Simulation summary

Calculations on the Ba$_\text{Sr}$ defect in orthorhombic SrAuAg in Pnma, no. 62 (1 out of 8) with MACE-MPA-0 (machine-learned potential) yield a substitution energy E$_{sub}$ of 0.15 eV.
With PET-OMat-S (machine-learned potential), we obtain for the (001) facet of pyrite-type SiN$_2$ (d$_{slab}$ = 4.4 Å) a surface formation energy of 1.96 J/m2.
With PET-MAD-S 1.6+D3(BJ) (machine-learned potential), we obtain for orthorhombic ordered Hg$_{0.25}$Zn$_{0.25}$Cd$_{0.5}$S in Amm2, no. 38 a G$_{VRH}$ of 16.82 GPa, a Young's modulus E in the Hill approximation of 46.35 GPa, a maximum phonon frequency at Γ (simulation cell) of 317.1 cm-1, an enthalpy of mixing ΔH$_{mix}$ from the Amm2 end members HgZn$_3$S$_4$ and HgCd$_3$S$_4$ of 11.21 meV atom⁻¹, a Hill-averaged Poisson ratio of 0.378 and a v$_L$ (polycrystal) of 3.972 km/s.
Calculations on orthorhombic strontium thioaluminate in Cccm, no. 66 with PBEsol yield a G$_{VRH}$ of 24.44 GPa, a Young's modulus E in the Hill approximation of 61.02 GPa, a Hill-averaged Poisson ratio of 0.248, a v$_L$ (polycrystal) of 5.105 km/s, a transverse elastic wave velocity in the polycrystal of 2.955 km/s and a θ$_D$ from elastic constants of 344.0 K.
Calculations on Co substituting for Cu in MoCuAl4 in P4/mmm (1 in 4) with WC (remark: doubtful: it includes the strain energy of another functional's geometry) yield a substitution energy E$_{sub}$ of -0.17 eV.
With r2SCAN, we obtain for the Vac$_\text{Ni}^{×}$ defect in tetragonal MgNi$_4$P$_2$ in P4$_2$/mnm, no. 136 (simulation box of 28 atoms) a DOS within ~0.4 eV of E$_F$ of 0.530 states/eV per atom.
Calculations on a neutral Ba-on-Au antisite in Ba5AuAg4 in P4/mmm (40-atom cell) with r2SCAN yield a DOS within ~0.4 eV of E$_F$ of 0.795 states/eV per atom.
Calculations on the O$_\text{i}^{×}$ defect in orthorhombic TiW$_2$MoAl$_{12}$ in Pmm2, no. 25 (32-atom simulation cell, with respect to the elemental phases) with SOGGA (remark: doubtful: it includes the strain energy of another functional's geometry) yield a defect formation energy of -1.47 eV.
With r2SCAN, we obtain for the Sn$_\text{Ga}$ defect (site 2 of 2) in monoclinic ordered In$_{0.6}$Ga$_{0.4}$P$_{0.8}$As$_{0.2}$ in Cm, no. 8 (1 out of 6) (remark: doubtful) a substitution energy E$_{sub}$ of 1.47 eV.
Calculations on Ag2In3Bi in Fmm2 with SevenNet-l3i5 (machine-learned potential) (remark: without LO-TO splitting) yield a highest Γ-point phonon frequency of 116 cm-1.
With rVV10, we obtain for an ultrathin sheet of triclinic AuCoF$_6$ in P$\bar{1}$, no. 2 (1 layer thick) an energy of cleavage of 0.38 J/m2.
With HSE03, we obtain for the (100) facet of tetragonal Ti$_2$IrGe$_2$ in P4/mnc, no. 128 (d$_{slab}$ = 9.6 Å) a computed band-gap energy of 0.00 eV.
Calculations on tetragonal ScNbCo$_2$ in P4/mmm, no. 123 with PBEsol yield a bulk modulus K of 133 GPa.
Calculations on the (100) facet of tetragonal Mg$_7$Sn in I4/mmm, no. 139 (d$_{slab}$ = 8.9 Å) with PBEsol yield a surface formation energy of 0.75 J/m2.
Calculations on CdHgZn2Sn4Sb8 in C2 with MACE-MPA-0 (machine-learned potential) yield a V/N of 34.1 Å3/atom.
Calculations on monoclinic In$_2$HfSiO$_7$ in Cm, no. 8 with r2SCAN yield a conduction-band effective mass of 0.42 m0.
Calculations on trigonal La$_9$Co$_2$NiBi$_3$ in P$\bar{3}$m1, no. 164 with MACE-MPA-0 (machine-learned potential) yield a bulk modulus K of 40 GPa.
With r2SCAN, we obtain for the S$_\text{Se}$ defect in monoclinic Y$_4$AsP$_2$Se in P2/m, no. 10 (1 out of 4) a DOS within ~0.4 eV of E$_F$ of 0.222 states/eV per atom.
Calculations on monoclinic HfNbNiGe$_2$ in C2/m, no. 12 with r2SCAN yield a length of lattice vector a of 9.634 Å, a b-axis length of 3.895 Å, a unit-cell edge length c of 9.450 Å, a crystallographic density D$_x$ of 10.09 g/cm³, an average distance from each atom to its closest neighbor of 2.448 Å and a ∠(a, c) of the conventional cell of 118.0 deg.
With PBEsol, we obtain for the Li$_\text{Pd}$ defect in hexagonal Ag$_2$PdSn in P$\bar{6}$m2, no. 187 (1 out of 9) a substitution energy E$_{sub}$ of -0.80 eV.
Calculations on the (100) facet of tetragonal V$_8$Au in I4/mmm, no. 139 (d$_{slab}$ = 4.4 Å) with r2SCAN yield a work function of 3.71 eV.
Calculations on the (11$\bar{2}$0) facet of trigonal AgMnSe$_2$ in P$\bar{3}$m1, no. 164 (d$_{slab}$ = 5.6 Å) with r²SCAN+rVV10 yield a work function of 5.46 eV.
Calculations on the As$_\text{P}$ defect in tetragonal ordered Mg$_{0.5}$Zn$_{0.5}$SiP$_2$ in I$\bar{4}$, no. 82 (1 out of 16) with MACE-MPA-0 (machine-learned potential) yield a substitution energy E$_{sub}$ of 0.29 eV.
With r2SCAN, we obtain for tetragonal Rh$_4$Ni$_3$Sn in I4/mmm, no. 139 a computed band-gap energy of 0.00 eV.